amorphous MoO$_{3}$ with 4.1 OH/nm² (model of the native oxide on Mo), reaction O-H* + Ru(PhEt)(Et-chd) → O-Ru(Et-chd)(PhEt·H)* (Ru(PhEt)(Et-chd) = (1-ethyl-1,4-cyclohexadiene)(ethylbenzene)ruthenium), in-plane cell area 1.46 nm², pressure of the gas 10 Pa by transition-state theory on r²SCAN+rVV10 (remark: this method missed its lab check on sticking probabilities; a higher saddle may lie on the way; a lower path may exist; one patch of a glass that a learned potential made; with estimated vibrations) => base-10 logarithm of the Arrhenius A factor for reaction from the adsorbed precursor state in s⁻¹ at 250 °C 12.6, log10(k/s⁻¹) from the adsorbed state at 250 °C -2.5
adsorbate-free amorphous HfO$_{2}$, reaction Mo(PhEt)2 → Mo(PhEt)* + PhEt (Mo(PhEt)2 = bis(ethylbenzene)molybdenum), in-plane cell area 1.19 nm², pressure of the gas 10 Pa by transition-state theory on ωB97M-V//r²SCAN+rVV10 (remark: r2SCAN+rVV10 missed its lab check on sticking probabilities; a higher saddle may lie on the way; a lower path may exist; an unconfirmed saddle; an upper limit; one patch of a glass that a learned potential made) => log10 of the fraction of impinging molecules that react at 250 °C -9.8